Crystal	Space group	System	Method	Remark	Electron effective mass m* [m_e]
Ti2La3N3O4	I-4m2, #119	4 GPa	PBEsol	-	0.42
Sn3Ge2SiN8	Pm, #6	-	revTPSS	-	0.18
AlInCu2O4	C2/m, #12	uniaxial strain ε = -0.8% along [010]	LDA	-	0.53
α-GaAsO4	P3121	-3% biaxial strain in the (11-20) plane	LDA	-	0.44
GaInSSe	-	atomically thin sheet, biaxial in-plane strain ε = +1%	GLLB-SC	-	0.23
W4S3Se5	P3m1, #156	+2.25% strain along [0001], no Poisson relaxation	LDA	-	0.36
SnGePbSiO8	Imm2, #44	-	PBE	-	0.15
Zn3Mg2O5	Cm, #8	-	LDA	-	0.25
PbCa3F8	P4/mmm, #123	sheared by +3.6% between the [110] and [001] axes	r2SCAN	-	1.29
SnAl2SrO6	R32, #155	-	PBEsol	-	0.25
As2Se5	Fdd2	-	PBE+D3(BJ)	doubtful	0.48
CuBeN	P21/c	-	PBE+D4	-	0.49